{"formula": "Rb3PoH", "sg": "R-3m", "case": "neutral H vacancy, 35-atom cell", "xc": "r2SCAN", "mean outward shift of the defect site's first shell of neighbours [Å]": 0.065, "largest shift of a host atom [Å]": 0.065}
{"formula": "monoclinic CaGe2O5", "case": "point defect P_O (site 1 of 3), 1/20 substitution", "xc": "LDA", "computed widest gap near the Fermi level [eV]": 0.531, "computed gap between filled and empty levels [eV]": 0.531}
{"formula": "GeCr2VSe4S2", "sg": "P1", "xc": "r2SCAN", "density of states within about 0.4 eV of the Fermi level [states/eV per atom]": 0.311, "spin polarisation near the Fermi level [%]": 44.23, "largest spin moment on one atom [μB]": 3.035}
{"formula": "ZnCr4V5", "sg": "P4/mmm", "xc": "optPBE-vdW", "density of states within about 0.2 eV of the Fermi level [states/eV per atom]": 0.881}
{"formula": "ZrTiSe2Te2", "sg": "P2/m", "case": "sheet, 3 layers", "xc": "rVV10", "work function [eV]": 5.17}
{"formula": "In2ZnMg5", "sg": "C2/m", "case": "neutral point defect Zn_In, supercell size: 32 atoms, reference: pure elements", "xc": "MS-PBEl", "remark": "doubtful: it includes the strain energy of another functional's geometry", "defect formation energy [eV]": 0.21}
{"formula": "ZnCdGeSe4", "sg": "I-4", "case": "point defect Al_Zn, 1/5 substitution", "xc": "r2SCAN-L", "computed widest gap near the Fermi level [eV]": 1.019, "computed gap between filled and empty levels [eV]": 0.000}
{"formula": "Ga2In4P5As", "sg": "Cm", "case": "point defect Se_P (site 2 of 5), 1/15 substitution", "xc": "HSE06", "remark": "doubtful", "substitution energy [eV]": 0.64}